DFT results

We ran DFT-PBE on Cd3ZnS2Se2 (Pm) and found that its average distance from Se to its 4 nearest neighbors is 2.624 Å.